{"formula": "Tb3HfS6", "sg": "Pnnm", "xc": "DFT-PBEsol", "energy to lift an f electron into the empty bands, in the Hubbard-I limit [eV]": 3.6}
{"formula": "Tm3As2S3", "sg": "I4/mmm, #139", "xc": "DFT-PBEsol", "energy to lift an f electron into the empty bands, in the Hubbard-I limit [eV]": 5.9}